Simulation summary

Task: estimate the transition-state theory on HSE06-D3(BJ)//r2SCAN+rVV10 result for the etch step (*Si)SiCl3 + Br(g) → *Si• + SiBrCl3(g) (Br• breaking the last Si-Si back bond; once the site has reacted with 2 Cl2) on Si(100)-(2×1), with one Cl on each dimer atom (1.18 nm² cell) (remark: this method missed its lab check on barriers; a lower path may exist; includes the strain of a crowded layer; semilocal DFT tends to lower or remove radicals' barriers; without the halogen atom's spin-orbit coupling).
Answer: log10 of the rate of passing over the activation barrier in s⁻¹ per available site, gas reactant at 1 Torr, 25 °C -4.1, log10 of the rate of passing over the activation barrier in s⁻¹ per available site, gas reactant at 1 Torr, 250 °C -0.5 and log10 of the rate of passing over the activation barrier in s⁻¹ per available site, gas reactant at 1 Torr, 600 °C 1.5

Q: What does r2SCAN on HSE06 geometries give for Os on Al's site in alpha-Al2O3 (R-3c) (charge -2, spin 1/2, about C1 symmetry, nucleus: O with 4 Al at 1.79 to 2.08 Å, 4.34 Å from the atom with the most spin) (remark: this charge is never the stable one)?
A: The quadrupolar coupling constant χ of oxygen-17 is -2.18 MHz and the atomic spin population (Voronoi partitioning) is 0.004 electrons.

Task: estimate the DD-PBE0 on HSE06 geometries result for Sc on Hf's site next to Y on Zr's site in HfZrO4 (Pc) (polar orthorhombic phase, Hf and Zr in alternate (001) planes, charge -1, spin 1/2, about C1 symmetry, nucleus: Hf with 7 O at 2.03 to 2.26 Å, 4.55 Å from the atom with the most spin) (remark: this charge is never the stable one).
Answer: atomic spin population (Voronoi partitioning) 0.002 electrons

Q: What does HSE06 on r2SCAN+rVV10 geometries give for zinc blende GaN with Ca on 8.33% of the cation sites and Sn on 8.33% of the cation sites (stress-free, one quasi-random Ga40Ca4Sn4N48 cell) (remark: not checked against measurements)?
A: The valence band edge relative to the wurtzite VBM, with levels aligned at the anions is 0.15 eV and the conduction band minimum relative to that of the wurtzite phase, anion-aligned is -0.10 eV.

Task: estimate the rev-vdW-DF2 result for the band of the skeletal bend at Ga bonded to five O (mixed with the bend of OH bonded to Ga and In; Ga-O stretch of O bonded to two Ga and Zn; one mode per cell) at the reacting site after the step O-GaMe2* + H2O → O-GaMe(OH)* + CH4 (earlier: GaMe3 binds at O-H and loses Me as CH4) on amorphous InGaZnO₄ surface model (OH coverage = 6.9 nm⁻²) (A_cell = 1.2 nm²) (remark: not checked against measurements; one small patch, and a learned potential made the glass; the product may have lower forms).
Answer: infrared intensity I⊥ (per cell, field perpendicular to the surface plane) 36 km/mol

Task: estimate the harmonic transition-state theory on r2SCAN+rVV10//rev-vdW-DF2 result for the dissociation of adsorbed CH₃CH₂OH into CH₂CH₂OH* and H* on Rh(111) bearing 1.3 hexafluoroacetylacetonate per nm² (1.57 nm² cell, hfac: hexafluoroacetylacetonate) (remark: the same calculation in rev-vdW-DF2 missed its lab check on clean surfaces' barriers; the slab's lower magnetic state isn't used).
Answer: log10(k1/s⁻¹), forward step, T = 200 °C 6.7, log10(k1/s⁻¹), forward step, T = 300 °C 7.6, log10(k1/s⁻¹), forward step, T = 400 °C 8.3 and log10 kb (s⁻¹ per site, unit coverages) at 300 °C 7.4

Task: estimate the r2SCAN+rVV10 result for polar orthorhombic (Pca21) Hf0.5Zr0.5O2 with Er on 6.25% of the cation sites and compensating vacancies on 1.56% of the O sites ((001) film at -2% biaxial strain, one quasi-random Hf15Zr15Er2O63 cell, uniform polarization reversal through the tetragonal structure) (remark: not checked against measurements).
Answer: activation barrier for ferroelectric switching 44.7 meV per formula unit, E_reversed − E_initial (dopants fixed in place) 16.4 meV per formula unit and spontaneous polarization Ps (half the switched charge along c) 54.4 μC/cm2

Task: estimate the optB88-vdW//rev-vdW-DF2 result for Si₃H₈* → SiH₃SiHSiH₃* + H* on Ni/Si-terminated NiSi(111) with 2.6 preadsorbed PF₃ per nm² (lateral cell area: 1.16 nm²) (remark: not checked against measurements; an adsorbed state may be short-lived).
Answer: reaction energy relative to isolated adsorbed species, without coadsorbate interactions -1.22 eV

Task: estimate the optB88-vdW//rev-vdW-DF2 result for the reaction AlH3Cl* + Cu* → AlH2Cl* + CuH* on Al/Cu-terminated θ-CuAl2(101) (remark: the same calculation in rev-vdW-DF2 missed its lab check; the saddle is only one stage's, and another may be higher; DFT didn't follow the whole path).
Answer: activation barrier from reactants adsorbed at infinite separation 0.25 eV

Q: What does rev-vdW-DF2 with HSE06 band edges give for a Gd dopant on a Sr site (Gd_Sr) in Aurivillius-phase Ta₂Bi₂SrO₉ (Cmc2₁) (Δμi = 0 for all elements, relative to the elemental phases) (remark: the guest's 4f shell is frozen; not checked against measurements)?
A: The ΔHf (EF = E_VBM + Eg/2) is -1.91 eV and the favored charge state for the Fermi level at the gap center is 1 e.

Q: What does r2SCAN give for an O atom (bonded to 2 In and 1 Ga; 2.60 Å from the defect) at an O vacancy (charge +2; the missing O was bonded to 2 In and 2 Ga; nearest metals Ga at 2.2 Å, Ga at 2.3 Å, In at 2.3 Å, In at 2.4 Å and Ga at 3.6 Å) in amorphous indium gallium oxide with an atomic In:Ga ratio of 3:1 (remark: such values missed their lab check; a learned potential made the glass)?
A: The ¹⁷O NMR quadrupolar coupling parameter C_Q is 4.62 MHz and the asymmetry parameter of the nuclear quadrupole interaction is 0.31.

Q: What does rev-vdW-DF2 give for the band of the bend of OH bonded to two Hf (the 3rd highest in wavenumber of 5 such; one mode per cell) at the reacting site after the step O-H* + (O)2HfCl2* → (O)3HfCl* + HCl (earlier: HfCl4 binds at O-H and loses Cl as HCl, then the grafted group loses Cl as HCl to another O-H; one surface proton had also moved) on hydroxylated monoclinic HfO₂(001) (bridging OH density 7.6 nm⁻²) (A_cell = 1.1 nm²) (remark: not checked against measurements; the product may have lower forms)?
A: The infrared intensity I⊥ (per cell, field perpendicular to the surface plane) is 1.8 km/mol.

Task: estimate the HSE06 result for K interstitial migration in anatase TiO₂ (I4₁/amd) (path: the lowest for long-range travel, charge +1) (remark: not checked against measurements).
Answer: lowest principal component of the activation elastic dipole tensor, transition state minus the orientation average of the ground state (positive if the crystal expands) -8.6 eV, middle principal value of the elastic dipole difference between the transition state and the orientational average of the ground state, positive for expansion 1.7 eV and largest principal value of the saddle-point elastic dipole tensor relative to the orientationally averaged ground-state dipole tensor (positive for lattice expansion) 21.3 eV

Q: What does harmonic transition-state theory on rev-vdW-DF2 give for the reaction Ir(MeCp)(chd)* → Ir(cyclo[CH2CHCHCHCHCH])(MeCp)* + H* on Ir(211) precovered with 7.7 CO per nm² (1.82 nm² cell, chd: 1,3-cyclohexadiene) (remark: this method missed its lab check on clean surfaces' barriers; an adsorbate's ring lies on the surface, and has nearly left its metal; may be too fast, as any rise to the separated fragments isn't counted)?
A: The log10(k1/s⁻¹), forward step, T = 200 °C is 13.0, the log10(k1/s⁻¹), forward step, T = 300 °C is 13.1 and the log10(k1/s⁻¹), forward step, T = 400 °C is 13.1.

Q: What does r2SCAN give for a defect pair of a Ca dopant on a Ga site and a Ga vacancy (Ca_Ga–V_Ga) in beta-Ga₂O₃ (4-fold O-coordinated Ga site (mean distance 1.84 Å) and 6-fold O-coordinated Ga site (mean distance 2.00 Å), total magnetic moment 2 μB for q = 0 and 1 μB for q = -1) (remark: the same atoms are lower as another defect; the spin is unsure; the host also self-traps holes; from an extrapolated curve; such barriers missed their lab check, and real ones can be far lower)?
A: The classical hole-capture energy barrier from the crossing of the configuration-coordinate curves, initial charge -1 is 0.02 eV.

Task: estimate the RPBE result for Mo diffusion along the coincidence interface of Ru(0001) with O-terminated α-quartz SiO2(0001) (matched at 13:4 surface cells, rotated by 13.9°, SiO2 strained by -0.9% and -0.9%) (remark: the same calculation in r2SCAN missed its lab check; an idealized interface; a lower path may exist).
Answer: activation enthalpy of diffusion in the [21̄1̄0] direction, including any defect formation enthalpy 3.02 eV and activation enthalpy of diffusion in the [011̄0] direction, including any defect formation enthalpy 3.02 eV